Calculated properties

CsTiO6I in P312; SevenNet-l3i5 (machine-learned potential); compression modulus 49 GPa
Co1 Ga2 Zr1 in Cmcm; MACE-MPA-0 (machine-learned potential); compression modulus 134 GPa
ordered Ga$_{0.25}$Al$_{0.75}$P$_{0.75}$Sb$_{0.25}$ in R3m; B3LYP; compression modulus 72 GPa
Br5 Cs2 I1 K4 in Cmmm; r²SCAN; compression modulus 13 GPa
HfTaPt2Si2 in Pmn21; PET-OMAD-S (machine-learned potential); compression modulus 207 GPa
La1 Si1 Zn3 in Fmm2; GGA-PBEsol; compression modulus 89 GPa
Al5 As6 In1 in P31m; GFN1-xTB (tight binding); compression modulus 66 GPa
Cu2 H1 P1 S4 in P1; SG4; compression modulus 50 GPa
Cu1 Fe1 O3 in R$\bar{3}$; GGA-PBEsol (remark: not the ground state); compression modulus 190 GPa
La2 Pd1 Pt1 Si2 in Pc; MACE-MPA-0 (machine-learned potential); compression modulus 81 GPa
InAl3P2Sb2 in R3m; GGA-PBEsol; compression modulus 62 GPa
SrZn2In in R3m; GGA-PBEsol; compression modulus 45 GPa